First-principles data

GGA-PBEsol run on In2GaAl2N5 [R3m], Pb substituting for In (site 2 of 2), 1 in 6 finished: calculated ε(lowest unoccupied) − ε(highest occupied) = 0.000 eV